Formula; Symmetry; Theory; Remark; Formation energy referenced to the C2/m phases of CsBiN and CsSbN [meV per atom]
Cs2BiSbN2; Cm; TM; doubtful: it includes the strain energy of another functional's geometry; -2.626